Computed values

Within r2SCAN+rVV10, MnPt2AsF3 (space group P-1, #2) is found to have a density of 8.77 g/cc, an energy relative to competing phases of 70 meV atom⁻¹, a crystal binding energy relative to isolated atoms of 4.76 eV atom⁻¹ and a N(EF) of 0.26 per eV per atom.
Within hybrid DFT (HSE06), FeCN3H6S2 (space group P-1) is found to have a calculated Eg^dir of 3.06 eV.
ZnAl2S4 (space group P1, #1) was studied in DFT (r2SCAN), where its bulk elastic modulus equals 20 GPa.
NbP (space group P63/mmc, #194) was studied in r2SCAN+rVV10, where its net magnetic moment μ equals 0.00 Bohr magnetons per atom.